WRu₃ (space group Pm-3m, cubic), 99Ru Mössbauer spectrum by r²SCAN => Ru Mössbauer shift δ (w.r.t. Ru metal) 0.04 mm/s, e²qQ for Ru 0.06 mm/s, Ru-site Vzz 0.74 ×10²¹ V/m², asymmetry parameter η of the Ru EFG tensor 0.00
VFeRuAl (space group F-43m, cubic), 99Ru Mössbauer spectrum by r²SCAN => Ru Mössbauer shift δ (w.r.t. Ru metal) -0.05 mm/s, e²qQ for Ru 0.00 mm/s
Ba₄La₂RuSbO₁₂ (space group C2/m, monoclinic), 99Ru Mössbauer spectrum by r²SCAN => Ru Mössbauer shift δ (w.r.t. Ru metal) 0.08 mm/s, e²qQ for Ru -0.04 mm/s, Ru-site Vzz -0.48 ×10²¹ V/m², asymmetry parameter η of the Ru EFG tensor 0.83
BaRu₂Al₉ (space group P6/mmm, hexagonal), 99Ru Mössbauer spectrum by r²SCAN => Ru Mössbauer shift δ (w.r.t. Ru metal) -0.13 mm/s, e²qQ for Ru 0.15 mm/s, Ru-site Vzz 1.96 ×10²¹ V/m², asymmetry parameter η of the Ru EFG tensor 0.00
ZrRu₂ (space group Fd-3m, cubic), 99Ru Mössbauer spectrum by r²SCAN => Ru Mössbauer shift δ (w.r.t. Ru metal) 0.17 mm/s
Y3RuSi3 (space group Pnma), 99Ru Mössbauer spectrum by r²SCAN => Ru Mössbauer shift δ (w.r.t. Ru metal) -0.35 mm/s, e²qQ for Ru -0.13 mm/s, Ru-site Vzz -1.72 ×10²¹ V/m², asymmetry parameter η of the Ru EFG tensor 0.82
MgRuTaO6 (space group P42nm), 99Ru Mössbauer spectrum by r²SCAN => Ru Mössbauer shift δ (w.r.t. Ru metal) 0.05 mm/s, e²qQ for Ru -0.05 mm/s, Ru-site Vzz -0.70 ×10²¹ V/m², asymmetry parameter η of the Ru EFG tensor 0.31
NbCrRuZn (space group F-43m), 99Ru Mössbauer spectrum by r²SCAN => Ru Mössbauer shift δ (w.r.t. Ru metal) -0.20 mm/s, e²qQ for Ru 0.00 mm/s